Calculated properties

An O atom (bonded to 2 Ga and 1 Zn at 1.84 to 1.91 Å) in amorphous Ga-Zn oxide (Ga:Zn = 2:1) (defect-free, quenched sample 8) was studied in r2SCAN (remark: such values missed their lab check; a learned potential made the glass), where its NQCC C_Q for ¹⁷O equals 5.01 MHz and its quadrupolar asymmetry parameter η_Q equals 0.66.
Within LAK with a full core hole on r²SCAN geometries, an O atom (neighbours Ga at 1.85 Å (which has 4 O), Ga at 1.94 Å (4 O), In at 2.14 Å (5 O)) in amorphous InGaZnO_x (In/Ga/Zn molar ratio 1/4/1) (sample 6, generated by quenching, no defect introduced, smeared by 1 eV, energy axis anchored to the peak position measured for ZnO) (remark: such values missed their lab check; a learned potential made the glass) is found to have an O K-edge onset energy (σ = 0.25 Mb) of 532.50 eV, a center of gravity of the O K-edge absorption from 528 to 548 eV of 538.55 eV, an O K-edge NEXAFS peak position (1st of 3) of 534.3 eV, an O K-edge photoabsorption peak location (no. 2 of 3) of 537.0 eV and an O K-edge absorption peak energy (3rd of 3 peaks) of 542.2 eV.
The etch step (*Si)(*SiF)2SiF + H(g) → Si-H-Si, with the radical bridging the two atoms whose bond has parted (H• breaking the Si-Si chain bond) on Si(110), with one F on each top Si atom (1.25 nm² cell) was studied in HSE06-D3(BJ)//r²SCAN+rVV10 (remark: not checked against measurements; its electronic state is in doubt), where its E(product) − E(separated reactants) equals -0.25 eV.
A surface O atom (bonded to H and 3 La; donating an H bond to S; 0.7 Å below the adsorbate-free surface's top heavy atom) beside reacted H2S (split into SH (on La) and H (on O)) on hydroxylated hexagonal La2O3(0001), with 10.0 OH per nm² (coverage 0.83 per nm²) was studied in r²SCAN+rVV10 (remark: one of several forms of this termination; the surface is metastable, as it has a lower form; other products may be lower), where its O-H bond distance equals 0.98 Å, its shortest O–La bond length equals 2.42 Å, its longest O–La bond equals 2.55 Å and its d(H···S) of the donated H-bond equals 2.35 Å.
Within HSE06-D3(BJ)//r²SCAN+rVV10, the reaction Zr(CH3)* + F* + CH4(g) → Zr(CH3)2* + HF(g) at a top Zr atom (originally bonded to 6 F; already out on the surface, 6.4 Å from its lattice site) on fluorinated monoclinic ZrO2(-111) surface at a F coverage of 18.0 nm⁻² (1.33 nm² cell of a rebuilt version of the surface) (remark: not checked against measurements; includes a rearrangement of the surface; the surface has many rebuilt forms, and lower ones may exist; the surface is metastable, as it has a lower form) is found to have a ΔE_rxn for the ligand-uptake step of 2.42 eV.
Within HSE06 ΔSCF on r²SCAN geometries, an In atom (neighbours O at 2.14, 2.17, 2.25, 2.25 and 2.28 Å; H at 1.84 Å; nearest metal Ga at 3.02 Å; 1.84 Å from the defect) at an O vacancy holding two H (charge +2; as one H on metal and a hydroxyl; the missing O was bonded to 4 In; nearest metals In at 2.1 Å, In at 2.5 Å, In at 2.6 Å, In at 3.1 Å and In at 3.7 Å) in amorphous InGaZnO_x (In/Ga/Zn molar ratio 3/1/1) (remark: not checked against measurements; a learned potential made the glass; without the cell's charged background, about 0.2 eV higher per unit of positive charge) is found to have an In 3d core-level shift (CLS) from the mean In binding energy in the pristine film of -0.08 eV.
Within LDA, zincblende ZnO with 4.17% Ce and 4.17% charge-compensating vacancies on the cation sublattice (zero pressure, one Zn44Ce2O48 SQS) (remark: not checked against measurements) is found to have a ΔE vs. wurtzite (B4) of 15.8 meV per formula unit.
aqueous [Ni(C10H12N2O8)(OH)]³⁻ (octahedral, triplet, ligand bound by 2 amine N and 3 carboxyl O; ligand, in any protonation state: ethylenediaminetetraacetate) was studied in ωB97M-V/SMD//B3LYP-D4 with no outer waters, where its Ni IAO atomic charge equals 1.33 e, its intrinsic atomic orbital charge on the ethylenediaminetetraacetate ligand equals -3.49 e, its IAO partial charge of the OH ligand equals -0.83 e, its highest IAO charge on any H atom equals 0.351 e and its spin population on Ni equals 1.74.